HSE06 gives a regular Si-N bond near the interface of nitrided SiO<sub>2</sub> on the polar faces of 4H-SiC (0.3 Å into the amorphous SiO2 from interface 1, the Si face, (0001), of 4H-SiC against nitrided SiO2, total charge 0, reaction: among the atoms of Si-N + HCl, a step that breaks Si-C and Cl-H and forms Si-Cl, Si-C and N-H) (remark: one path at one site in one model; the reactants have a lower arrangement; not checked against measurements) an energy of the initial state with respect to the neutral site plus free HCl of 2.04 eV.